formula & case & functional & shortest bond length between an N atom of the adsorbate and an Pt atom of the surface [Å] \\
\hline
Me2NH/Pt(111) (clean surface) & molecular adsorption, coverage 0.94 nm⁻² & rev-vdW-DF2 & 2.15 \\